substitutional carbon (C_O) with additional fluorine near the a-HfO2/a-InGaZnO4 heterointerface, 6.1 Å from interface 1 on the amorphous InGaZnO4 side by HISS (remark: one site in one model; shallow levels aren't counted; includes a wider rearrangement of the stack) => charge state stable throughout the band gap of amorphous InGaZnO4 5 e
argutite (germanium(IV) oxide), vacancy–H complex (V(Ge)–H(i)), charge -3, Cs symmetry, local vibrational mode: the highest of 2, mainly a stretch of O-H by RPBE at r2SCAN's lattice => ν_harm 3280 cm-1